Crystal & Space group & Theory & Result \\
\hline
NaCmSe2 & R-3m & r2SCAN+rVV10 shifted to the HSE06 gap & theoretical optical absorption onset relative to E_g 0.06 eV; direct absorption edge (α = 10 μm⁻¹) 3.03 eV; α_dir(589 nm) 0.00 per μm; ideal PCE at 0.5 μm absorber thickness (direct transitions only) 9.0 % \\
Al4NiMnY2 & Amm2 & r²SCAN & Y 4d contribution to N(E_F) in states per eV per Y atom 0.44; Mn 3d contribution to N(E_F) in states per eV per Mn atom 0.54; Ni 3d contribution to N(E_F) in states per eV per Ni atom 0.28; Al 3p contribution to N(E_F) in states per eV per Al atom 0.19 \\
NaCeBr4 & C2/m & r2SCAN+rVV10 & cerium site moment 1.01 μ_B \\
Ag4Pt7 & Cm & r²SCAN & plasma energy 4.18 eV; square root of the mean-square Fermi velocity 3.50 ×10⁵ m/s; resistivity–mean free path product (ρλ) 11.8 ×10⁻¹⁶ Ω m²; ω_p,min 2.84 eV; largest principal value of ω_p 5.79 eV; resistivity–mean free path product along the best axis 6.62 ×10⁻¹⁶ Ω m² \\
MgAg2Zn2 & C2/m & r²SCAN & C11 142 GPa; C12 75.6 GPa; C13 46.0 GPa; C22 99.2 GPa; C23 68.6 GPa; C33 152 GPa \\
AgLaBa2 & P4mm & r²SCAN & theoretical electronic band gap 0.0 eV \\
MoCa2BaN4 & Pmn2_1 & r²SCAN & avg. Bader charge (Ba) 1.41 e; avg. Bader charge (Ca) 1.49 e; avg. Bader charge (Mo) 2.17 e; avg. Bader charge (N) -1.64 e \\
SnWTi2 & P4/mmm & r²SCAN & shear modulus 87.6 GPa; modulus of elasticity in tension 223 GPa; Poisson ratio (ν) 0.28; ρ 9.70 g/cm^3; bulk modulus of elasticity 166 GPa; universal anisotropic index 0.89 \\
VPd12Te3 & P4/mmm & r²SCAN & density of electronic states at ε_F 0.94 per eV per atom \\
Zn16AgHf2 & R3m & r²SCAN & ΔH_f -0.1 eV per atom \\
Sn4Pt & P4/nbm & r²SCAN & unscreened intraband plasma energy 5.05 eV; minimum unscreened plasma energy over polarizations 4.92 eV; ħω of the lowest plasmon 14.27 eV; Q_LSP (−ε′/ε″) at 633 nm 0.46; solar-weighted absorptance of an optically thick sample 29 %; T_lum (film thickness 10 nm) 13 % \\
RbK2Hg2Br7 & I4/mmm & r2SCAN+rVV10 & magnitude of C_Q(K) 1.04 MHz; highest NQR transition frequency for K 0.519 MHz \\